Calculated properties

HSEsol run on Li3YAs2, (10-10)-oriented film, around 11 Å in thickness, indices relative to the ordered structure's axes, outermost Li exchanged for Na finished: valence band maximum below the vacuum level = 3.23 eV
HLE17 run on TiS3 [Cmcm], sheet, 1 layer finished: valence band maximum below the vacuum level = 6.91 eV
HSE06 run on RbLi2AcBi2 [P-3m1], (11-20) surface, 7.3 Å film finished: valence band maximum below the vacuum level = 3.68 eV
PBEsol run on Cd3Zn2S5, (100) film, about 8 Å thick ({110} on the underlying cubic axes), with Te for the outermost S finished: valence band maximum below the vacuum level = 4.87 eV